First-principles data

The etch step (*O)3SnF + H2O(g) → (*O)2SnF(OH)···*OH (H2O adding across the Sn-O back bond; Sn in place of the reacting Si atom) on α-cristobalite SiO2(101) with 4.9 single silanols per nm² (1.63 nm² cell) was studied in transition-state theory on HSE06-D3(BJ)//r2SCAN+rVV10 with a ωB97M-V cluster correction (remark: r2SCAN+rVV10 missed its lab check on barriers), where its log10 of the rate of crossing the barrier in s⁻¹ (from the gas at 1 Torr, per free site, 250 °C) equals 3.3, its log10 of the rate of crossing the barrier in s⁻¹ (from the gas at 1 Torr, per free site, 600 °C) equals 2.8, its log10 of the rate constant of crossing the barrier in s⁻¹ (from the adsorbed state, 25 °C) equals 1.5, its log10 of the rate constant of crossing the barrier in s⁻¹ (from the adsorbed state, 250 °C) equals 6.5 and its log10 of the rate constant of crossing the barrier in s⁻¹ (from the adsorbed state, 600 °C) equals 9.1.
Within LAK ΔSCF on r2SCAN geometries, low-density a-InGaZnO4 (ρ = 4.75 g/cm³) (defect-free) (remark: such values missed their lab check; a learned potential made the glass) is found to have a change in the mean binding-energy difference O 1s less Ga 2p (relative to crystalline β-Ga2O3, mean over 8 quenched samples) of -0.21 eV, a change in the mean binding-energy difference O 1s less Ga 2p (relative to crystalline β-Ga2O3, lowest of 8 quenched samples) of -0.30 eV, a change in the mean binding-energy difference O 1s less Ga 2p (relative to crystalline β-Ga2O3, highest of 8 quenched samples) of -0.10 eV, a scatter (1σ) of the change in the mean binding-energy difference O 1s less Ga 2p (over 8 quenched samples) of 0.07 eV, a change in the mean binding-energy difference O 1s less In 3d (relative to crystalline In2O3, mean over 8 quenched samples) of 0.14 eV and a change in the mean binding-energy difference O 1s less In 3d (relative to crystalline In2O3, lowest of 8 quenched samples) of 0.07 eV.
An O atom (in Cl2MoO; bonded to Mo, and to 2 Co of the surface) of the adsorbed product of the step MoO2Cl2 → MoOCl2* + O* on pristine cobalt (0001) substrate (coverage 1.19 per nm²) was studied in RPBE ΔSCF on r2SCAN+rVV10 geometries (remark: not checked against measurements; the product may have lower forms), where its core-level O 1s binding-energy shift (relative to O bonded to Mo in gaseous MoO2Cl2, after adding the adsorbate-free surface's work function) equals -2.79 eV.
Within LAK on r2SCAN geometries, an O atom (bonded to 2 In and 2 Zn at 1.87 to 2.49 Å) in amorphous mixed oxide of indium, gallium and zinc in the atomic proportions 5:1:3 (defect-free, quenched sample 2) (remark: such values missed their lab check; a learned potential made the glass) is found to have a quadrupole coupling C_Q of ¹⁷O of -2.08 MHz.
An inhibitor layer of 1,3-dimethylimidazol-2-ylidene (bound by IMe → C5H7N2* + ½ H2) on clean (111) surface of copper (1.48 nm² cell, 0.7 molecules per nm²) was studied in r2SCAN+rVV10, where its mean length of the C-Cu bonds to the surface equals 1.96 Å, its mean Bader charge of a molecule's largest adsorbed fragment equals -0.19 e and its change in the cell's dipole moment from the uninhibited surface (positive if its positive end points outward) equals 0.92 e Å.
Within PBEsol (partly with r2SCAN force constants) + Boltzmann transport (3- and 4-phonon and isotope scattering), 4H-silicon carbide (4H polytype) (remark: not checked against measurements) is found to have a lattice thermal conductivity at 300 K (perpendicular to c) of 454 W/(m K) and a lattice thermal conductivity at 300 K (along c) of 368 W/(m K). As measured, it has a thermal conductivity of 345 W/(m K) (4H, single crystal, along c, 300 K, semi-insulating).
Within HSE06 (relaxed in HSE06), one N atom replacing one O atom in amorphous In-Ga-Zn oxide (In:Ga:Zn atomic ratio 3:1:2) (at an O site originally bonded to Zn at 1.93 Å, In at 2.17 Å, Zn at 2.22 Å, In at 2.26 Å) (remark: a learned potential made the glass; not checked against measurements, and a related check on crystals missed; one site in one model) is found to have a transition level below conduction band (+1/0) of 0.50 eV, a transition level below conduction band (0/-1) of 0.42 eV, a transition level above valence band (+1/-1) of 1.61 eV, a transition level above valence band (+1/0) of 1.57 eV and a transition level above valence band (0/-1) of 1.65 eV.
An N atom (in C4H12HfN2; bonded to 2 C and Hf, and to Hf of the surface) of the adsorbed product of the step O-H* + O-Hf(NMe2)3* → (O)2Hf(NMe2)2* + HNMe2 (earlier: Hf(NMe2)4 binds at O-H and loses NMe2 as HNMe2) on hydroxylated monoclinic HfO2(-111), with 2.3 terminal OH and 2.3 bridging OH per nm² (coverage 0.76 per nm²) was studied in PBEsol ΔSCF on r2SCAN+rVV10 geometries (remark: not checked against measurements; the product may have lower forms), where its core-level N 1s binding-energy shift (relative to N bonded to 2 C and Hf in gaseous Hf(NMe2)4) equals 0.09 eV.
Within RPBE//rev-vdW-DF2, SiH3SiHSiH3* → SiH3SiH* + SiH3* on Ru/Si-terminated RuSi(110) with the CsCl structure (remark: not checked against measurements; a bond is so stretched that an adsorbate may be little more than its pieces) is found to have a reaction energy (each species adsorbed separately) of -0.14 eV.
An O atom (bonded to C, and to Al and Ru of the surface) of intact adsorbed acetic acid on pristine RuAl (110) facet (coverage 1.00 per nm²) was studied in r2SCAN ΔSCF on r2SCAN+rVV10 geometries (remark: not checked against measurements), where its core-level O 1s binding-energy shift (relative to O bonded to C in gaseous AcOH, after adding the adsorbate-free surface's work function) equals -1.98 eV, its initial-state part of the O 1s shift (relative to O bonded to C in gaseous AcOH, after adding the adsorbate-free surface's work function) equals 1.98 eV and its final-state (screening) part of the O 1s shift (relative to O bonded to C in gaseous AcOH, after adding the adsorbate-free surface's work function) equals -3.96 eV.
the splitting of the B(OH)F-OSi(OH)3 cluster (borosilicate glass model) at its B-O linkage by F⁻ in aqueous medium (3 further explicit waters, etchant at 1 mol/L, associative path) was studied in LC-ωPBE-D3(BJ)/SMD//B3LYP-D4 (remark: this method missed its lab check; no saddle was found, so a constrained structure stands in for it), where its Gibbs energy of the second transition state relative to the separated reactants (B-O breaks, 25 °C) equals 70.9 kJ/mol.
Within DFT (PBEsol), Zn on Ga's site in beta-Ga2O3 (C2/m) (tetrahedral Ga site, charge -1) is found to have a distance from Zn to O (the 3 nearest O) of 1.92 Å, a stretching force constant between Zn and O (the 3 nearest O) of 8.1 eV/Å², a distance from Zn to O (the 4th nearest O) of 1.96 Å and a stretching force constant between Zn and O (the 4th nearest O) of 5.9 eV/Å².
A Sc interstitial defect in silicon (charge 0, spin 3/2, about Td symmetry, nucleus: Si with 4 Si at 2.32 to 2.35 Å, 4.82 Å from the atom with the most spin, mean of 4 alike) was studied in r2SCAN on HSE06 geometries (remark: the ground state is unsure; sensitive to the k-mesh), where its net spin on the atom (in its Voronoi cell) equals 0.009 electrons.
Within PBE0-D3(BJ), gaseous SiCl4(PMe3) is found to have a dipole moment of 7.41 D, a HOMO energy of -7.60 eV, a theoretical HOMO-LUMO gap of 6.73 eV, a zero-point energy of 320.3 kJ/mol, a standard entropy at 298 K of 486 J/(mol K) and a harmonic wavenumber of the strongest infrared band of 537 cm-1.
A surface Al atom (bonded to 5 O, and to N of the adsorbate; 1.9 Å below the adsorbate-free surface's top heavy atom) beside reacted Al(NMe2)3 (turned into C6H19AlN3 (with H from the slab, on Al and O)) on a-Al2O3 functionalized with OH at 7.2 groups/nm² (coverage 0.90 per nm²) was studied in HSE06 ΔSCF on r2SCAN+rVV10 geometries (remark: its lab check passed, but had no case like this; one small patch, and a learned potential made the glass; the surface is metastable, as it has a lower form; its calibration, in a metal, may not carry over; other products may be lower), where its core-level Al 2p3/2 binding energy (from the vacuum level of the adsorbate-free surface, calibrated to one measured line) equals 79.59 eV.
NbCoSi (Pnma) (r2SCAN structure, axes b < a < c) was studied in LAK, where its mean Fermi velocity equals 2.58 ×10⁵ m/s.
the reaction Al(N(CH3)2)(CH3)* → Al(N(CH3)2)* + CH3* on Mo(110) was studied in harmonic transition-state theory on optB88-vdW//rev-vdW-DF2 (remark: the same calculation in rev-vdW-DF2 missed its lab check on barriers), where its log10 of the forward rate constant in s⁻¹ (200 °C) equals 5.1, its log10 of the forward rate constant in s⁻¹ (300 °C) equals 6.1, its log10 of the forward rate constant in s⁻¹ (400 °C) equals 6.8 and its log10 of the backward rate constant in s⁻¹ (300 °C, per site at unit coverages) equals 6.4.
Within DFT (r2SCAN), a Si interstitial defect in boron carbide (Cm) (remark: the spin is unsure; a lower state may be missing; the guest may have taken a host atom's site) is found to have a unpaired electrons (charge 0) of 0.0 and a unpaired electrons (charge -2) of 0.0.
the F + Bi system (two neutral atoms in free space) (lowest electronic state found, classical scattering by the repulsive part of the potential, by centre-of-mass energy) was studied in scalar-relativistic Hartree-Fock (remark: not checked against measurements), where its momentum-transfer cross section (at 100 eV) equals 3.60 Å², its momentum-transfer cross section (at 300 eV) equals 2.19 Å², its momentum-transfer cross section (at 1000 eV) equals 1.12 Å² and its momentum-transfer cross section (at 3000 eV) equals 0.543 Å².
Within harmonic transition-state theory on rev-vdW-DF2, the reaction Ru(PhEt)(chd)* + O* → Ru(cyclo[CH2CHCHCHCHCH])(PhEt)* + OH* on Ru(0001) precovered with 7.5 O per nm² (1.59 nm² cell, PhEt: ethylbenzene, chd: 1,3-cyclohexadiene) (remark: this method missed its lab check on clean surfaces' barriers; may be too fast, as any rise to the separated fragments isn't counted) is found to have a log10 of the forward rate constant in s⁻¹ (200 °C, per site at unit coverages) of 3.2, a log10 of the forward rate constant in s⁻¹ (300 °C, per site at unit coverages) of 5.0 and a log10 of the forward rate constant in s⁻¹ (400 °C, per site at unit coverages) of 6.2.
Within r2SCAN + a Boltzmann size-effect model, theta-CuAl2 (I4/mcm) ((111) top surface, current along [10-1], single crystal with fully diffuse surfaces) (remark: not checked against measurements; its bulk resistivity comes from a calculation that missed its lab check) is found to have a thin-film resistivity at 295 K (5 nm thick) of 12.7 μΩ cm, a thin-film resistivity at 295 K (10 nm thick) of 9.12 μΩ cm and a thin-film resistivity at 295 K (20 nm thick) of 7.21 μΩ cm.
the N + Ar system (two neutral atoms in free space) (lowest electronic state found, spin-unrestricted) was studied in scalar-relativistic r2SCAN, where its net number of unpaired spins (2.4 Å apart) equals 3, its net number of unpaired spins (2.6 Å apart) equals 3, its net number of unpaired spins (2.8 Å apart) equals 3 and its net number of unpaired spins (3 Å apart) equals 3.
the wet-etch step in which aqueous OH⁻ breaks the Si-Ge bond of the SiGe cluster model Si(SiH3)2(OH)-GeH3 (3 further explicit waters, etchant at 1 mol/L, direct path with no adduct) was studied in PBE0-D3(BJ)/SMD//B3LYP-D4 (remark: this method missed its lab check), where its Gibbs energy of the reactant complex relative to the separated reactants (25 °C) equals -19.1 kJ/mol, its Gibbs energy of the first transition state relative to the separated reactants (Si-O forms and Si-Ge breaks, 25 °C) equals 45.3 kJ/mol, its Gibbs energy of the intermediate relative to the separated reactants (with the bond broken and a new group on the center, 25 °C) equals -12.7 kJ/mol, its Gibbs energy of the second transition state relative to the separated reactants (H transfer, 25 °C) equals 0.4 kJ/mol and its Gibbs energy of the product complex relative to the separated reactants (25 °C) equals -64.7 kJ/mol.
the gas-phase reaction VCp2 + NH3 → VCp(NH2) + CpH was studied in PBE0-D3(BJ) (remark: not checked against measurements; the saddle lies below the separated products; the barrier from the reactants' complex may be much higher), where its activation enthalpy at 298 K (one step, from separated reactants) equals 150.6 kJ/mol and its activation entropy at 298 K and 1 bar (one step, from separated reactants) equals -118 J/(mol K).
Within hybrid DFT (HSE06), a Si DB (back bonds: 2 Ge, 1 O) near the HfO2/SiO2/Si0.75Ge0.25(001) interface (Si0.75Ge0.25 pseudomorphic to Si) (0.4 Å into the Si0.75Ge0.25 from interface 4, the lower (001) face of Si0.75Ge0.25 against SiO2, total charge 0, reaction: Si• + H2O → Si-OH + H) (remark: one path at one site in one model; the molecule starts bonded to another atom; the released atom ends up bonded, not free; more than one step, with one saddle converged; not checked against measurements) is found to have a forward barrier of 1.82 eV.
Within HISS, amorphous ternary In-W-O oxide, In:W = 14:1 by atom count (remark: a learned potential made the glass; not checked against measurements; larger cells give narrower gaps) is found to have a theoretical gap with tail states of 3.14 eV.
Within r2SCAN with HSE06 band edges, a Ti substitutional on Ga in gallium phosphide (remark: this method missed its lab check) is found to have a highest stable charge of 1 e and a lowest stable charge of -1 e.
Within rev-vdW-DF2, SiH3F* → SiH2F* + H* on Si/Ti-terminated Ti5Si3(0001) (remark: this method missed its lab check; the saddle has no imaginary mode on a rigid slab; the program warned about an electronic state; the barrier may be too low, as DFT didn't follow the whole path; it probably has a faster way to split; the saddle is mainly another motion than the bond's breaking) is found to have an energy of the transition state relative to the gas-phase reactant of -2.02 eV.
Within ωB97X-D3(BJ), gaseous ReOF3 (name: trifluorooxorhenium) is found to have a Re-O distance of 1.660 Å, a shortest Re-F distance (center to ligand) of 1.863 Å, a longest Re-F distance (center to ligand) of 1.873 Å, a smallest F-Re-F angle of 88 degrees, a largest F-Re-F angle of 134 degrees and a smallest F-Re-O angle of 110 degrees.
the fragmentation of gaseous CF3CHO into CF3 and HCO⁻ upon electron capture (parent molecule: trifluoroacetaldehyde) was studied in r2SCAN-D4//ωB97X-D3(BJ) (remark: not checked against measurements), where its thermochemical threshold energy at 0 K equals 3.01 eV.
the gas-phase dissociative ionization e⁻ + PCl2(OtBu) → PCl2 + OtBu⁺ (rearranged) + 2 e⁻ was studied in ωB97M-V//ωB97X-D3(BJ) (remark: not checked against measurements), where its thermochemical threshold energy at 0 K equals 9.55 eV.
Within PBE0-D3(BJ)//ωB97X-D3(BJ), the gas-phase dissociation CoFCl2 → CoFCl + Cl (remark: not checked against measurements) is found to have a bond dissociation energy at 0 K of 2.07 eV.